Calculated properties

formula & case & functional & remark & result \\
\hline
oxygen vacancy with incorporated nitrogen near the interface between amorphous Al$_2$O$_3$ and the amorphous In$_3$GaZn$_2$O$_8$ beneath it & at a depth of 5.2 Å in amorphous Al$_2$O$_3$ from interface 1 & DFT (r2SCAN) & one site in one model; the same calculation in HSE06 missed its lab check & transition level above valence band of amorphous In3GaZn2O8 (+1/0) 0.43 eV \\
oxygen vacancy near the a-HfO$_2$/a-In$_3$GaZn$_2$O$_8$ interface & site with 1 Ga, 2 In and 1 Zn neighbors in amorphous In$_3$GaZn$_2$O$_8$, 6.4 Å away from interface 1 & DFT (r2SCAN) & one site in one model; one charge is only metastable; the glass itself may hold the carrier; a lower structure may be missing; the same calculation in HSE06 missed its lab check & transition level above valence band of amorphous In3GaZn2O8 (+2/0) 1.85 eV \\